Computed values

crystal, symmetry, case, theory, remark, result
KO₃Br, "R3m, No. 160", -, PBE, -, hole mass (harmonic mean over directions) 1.911 m_e
B₂NP, "C2/m, No. 12", -, r2SCAN, -, hole mass (harmonic mean over directions) 0.610 m_e
Li2SnMoO6, R-3, -, LDA, -, hole mass (harmonic mean over directions) 1.759 m_e
GeSe, -, sheet, PBEsol, -, hole mass (harmonic mean over directions) 0.119 m_e
ordered Ge₀.₅Si₀.₅O₂, "P321, No. 150", (0001) in-plane biaxial strain of +2%, SCAN, doubtful, hole mass (harmonic mean over directions) 2.235 m_e
Al₄TeSeS₂, "P3m1, No. 156", at a pressure of 1.5 GPa, LAK, -, hole mass (harmonic mean over directions) 0.306 m_e
CuAu-ordered Ga2PAs, P-4m2, -, revTPSS, -, hole mass (harmonic mean over directions) 0.157 m_e
yttrium niobate (YNbO₄), "P2₁/c, No. 14", -, PBEsol, -, hole mass (harmonic mean over directions) 4.285 m_e
ordered W₀.₂₅Mo₀.₇₅S₂, "Pmm2, No. 25", (001) in-plane biaxial strain of +2.4%, GFN1-xTB (tight binding), doubtful: it relaxed to a cell whose proportions differ from the given one's by over 8%, "hole mass (harmonic mean over directions) 1.097 m_e; energy relative to the unstrained cell 7.221 meV/atom; mean in-plane stress, positive in tension 2.565 GPa"
ordered WSe₁.₅S₀.₅, "Cm, No. 8", "under biaxial strain of +3% in the (100) plane, other dimensions fixed", r2SCAN+rVV10, -, "hole mass (harmonic mean over directions) 0.724 m_e; energy relative to the unstrained cell 27.51 meV/atom; mean in-plane stress, positive in tension 6.969 GPa"
WMoO6, -, "sheet, +1% biaxial strain in its plane", r2SCAN, -, "hole mass (harmonic mean over directions) 1.183 m_e; energy relative to the unstrained cell 1.913 meV/atom; mean in-plane stress, positive in tension 2.038 N/m"
Li₂ZnSnSe₄, "I-4, No. 82", (001) in-plane biaxial strain of +2%, optB88-vdW, -, "hole mass (harmonic mean over directions) 0.418 m_e; energy relative to the unstrained cell 2.017 meV/atom; mean in-plane stress, positive in tension 0.633 GPa"
Rb₂SeCl₃I₃, "R3m, No. 160", at a pressure of 6 GPa, PBE+D3(BJ), -, hole mass (harmonic mean over directions) 0.766 m_e
Sc₅InN₆, "Cmmm, No. 65", (100) in-plane biaxial strain of -1%, PBE, -, "hole mass (harmonic mean over directions) 0.343 m_e; energy relative to the unstrained cell 3.158 meV/atom; mean in-plane stress, positive in tension -4.168 GPa"
h-boron nitride, -, "under biaxial strain of +3% in the (0001) plane, other dimensions fixed", rev-vdW-DF2, doubtful, hole mass (harmonic mean over directions) 1.070 m_e
GaIn₂BN₄, "Pm, No. 6", -, r2SCAN, -, hole mass (harmonic mean over directions) 0.330 m_e